formula	case	method	remark	gas-phase electronic part of the Gibbs energy barrier at 25 °C [kJ/mol]	continuum solvation part of the Gibbs energy barrier at 25 °C [kJ/mol]	zero-point part of the Gibbs energy barrier at 25 °C [kJ/mol]	thermal enthalpy part of the Gibbs energy barrier at 25 °C [kJ/mol]	entropic (-TΔS) part of the Gibbs energy barrier at 25 °C [kJ/mol]
the aqueous oxidation of the Ge-H bond of GeH(GeH3)2-H (a cluster model of germanium) by Cl2	3 further explicit waters, etchant at 1 mol/L, one-step oxidation	ωB97M-V/SMD//B3LYP-D4	this method missed its lab check; rough, as its top isn't a saddle; ωB97M-V's barriers for Ge and SiGe are far above those from measured etch rates	8.7	-29.5	-1.4	5.1	40.9
NH$_4$⁺-assisted cleavage by F⁻ of the Ge–Si bond in a Ge(OH)$_3$-SiH$_3$ cluster representing SiGe in water	3 further explicit waters, etchant at 1 mol/L, its parts already together, associative path	ωB97M-V/SMD//B3LYP-D4	this method missed its lab check; ωB97M-V's barriers for Ge and SiGe are far above those from measured etch rates	54.2	44.1	0.0	1.6	48.9